DFT results

SrYAlTiO6 (space group R3) | r²SCAN | enthalpy of formation -3.49 eV atom⁻¹
Y2W3O12 (space group P42/ncm) | r2SCAN0 | enthalpy of formation -2.79 eV atom⁻¹ [measured: Y2W3O12 (Pbcn): formation enthalpy -4740 kJ/mol]
PtSrH4 (space group P4/mmm) | r2SCAN+rVV10 | enthalpy of formation -0.45 eV atom⁻¹
LiMgIn3As4 (space group P-4m2) | r2SCAN+rVV10 | enthalpy of formation -0.49 eV atom⁻¹